Calculated properties

Within PBE0-D3(BJ)//ωB97X-D3(BJ), the gas-phase protolysis WO2Cl2 + (CH3)3CNH2 → WO2((CH3)3CNH)Cl + HCl (remark: the same calculation in ωB97M-V missed its lab check on transition metals' reaction enthalpies) is found to have an enthalpy of reaction at 298 K of 10.5 kJ/mol. Within RPBE on r²SCAN geometries, the recoil ejection of HfCl2 from the surface of amorphous HfO2 with 6.7 OH per nm², then modified (added HCl: 5.0 per nm²) (collective outward surface-normal kick of HfCl$_2$, 4 Hf-O and 1 Hf-Cl substrate bonds, Hf 1.85 Å below the highest atom, 1.19 nm² cell, 0 K) (remark: not checked against measurements; a learned potential made the glass) is found to have an unrelaxed binding energy of HfCl$_2$ (cost of removal as a neutral unit, all atoms fixed) of 13.49 eV.